Calculated properties

Formula	Space group	Functional	Result
TiIn₂O₃	Pnma	r2SCAN+U	elastic modulus c44 17.8 GPa; elastic modulus c55 18.2 GPa; elastic modulus c66 21.1 GPa
C₁₄H₁₂F₂MgO₆	P2₁/c	r2SCAN+rVV10	elastic modulus c11 34.8 GPa; elastic modulus c12 9.5 GPa; elastic modulus c13 19.2 GPa; elastic modulus c22 26.5 GPa; elastic modulus c23 17.1 GPa; elastic modulus c33 27.4 GPa
lanthanum oxycarbonate	Cmcm	r²SCAN	elastic modulus c11 156 GPa; elastic modulus c12 82.1 GPa; elastic modulus c13 78.7 GPa; elastic modulus c22 153 GPa; elastic modulus c23 92.7 GPa; elastic modulus c33 244 GPa
IrNiO₄	Cmmm	r2SCAN+U	elastic modulus c44 72.5 GPa; elastic modulus c55 120 GPa; elastic modulus c66 30.7 GPa